First-principles data

r2SCAN+rVV10 predicts that a top Ga atom (originally bonded to 5 F) carrying 3 HCOO (the surface has 3 F fewer) on fivefold site on the (01$\bar{1}$2) surface of GaF$_3$ (surface unit cell of 2.01 nm²) (remark: a state may be metastable) has a Bader charge of the Ga atom of 2.18 e, a total Bader charge of the ligands of -1.92 e, an outward displacement of the Ga atom of 0.25 Å, a length of the Ga atom's shortest bond to the surface of 1.88 Å and a number of the Ga atom's remaining bonds to the surface of 3.